DFT results

1. orthorhombic SrNdCuS3 (Pnma): r2SCAN modulus of rigidity (G) 32.7 GPa, modulus of elasticity in tension 82.0 GPa, Poisson coefficient 0.25, D_calc 4.71 g/cc, inverse volume compressibility 53.9 GPa, universal anisotropic index 0.52
2. TlAuPSe2S (C2/m): r2SCAN+rVV10 4p orbital population per Se atom (occupied states) 4.4, occupied Se 4p band centre relative to the VBM -2.93 eV, 3p orbital population per S atom (occupied states) 4.5, occupied S 3p band centre relative to the VBM -2.73 eV
3. monoclinic KSeCN (P21/c): r2SCAN + SOC SOC-induced valence-band spin splitting 0.00 meV, valence-band spin-splitting coefficient α 0.00 eV Å, energy separation of the spin-split conduction bands 0.00 meV, linear spin-splitting coefficient of the conduction band 0.00 eV Å
4. monoclinic C7H7ClCuNO2 (P21/c): r2SCAN+rVV10 Cu quadrupolar coupling magnitude 31.1 MHz, position of the highest-frequency peak in the copper NQR spectrum 17.9 MHz, main component Vzz of the EFG tensor at Cl 8.06 ×10²¹ V/m², asymmetry parameter η of the Cl EFG tensor 0.71, Cl quadrupolar coupling magnitude 15.9 MHz, position of the highest-frequency peak in the chlorine NQR spectrum 8.61 MHz
5. tetragonal La3CoBi (I4/mcm): r2SCAN+rVV10 Re(ε) at 633 nm 6.3, Im(ε) at 633 nm 13
6. trigonal Li2ZrAs2 (P-3m1): r2SCAN ρλ product along the least favorable axis 473 ×10⁻¹⁶ Ω m²
7. orthorhombic GaPaV2O8 (Cmmm): r2SCAN magnitude of the spin contribution to the vanadium magnetic moment in the presence of SOC 0.75 Bohr magnetons
8. RuRh4In5 (P4/mmm): r2SCAN shortest Rh–In distance 2.75 angstrom, shortest Ru–In distance 2.76 angstrom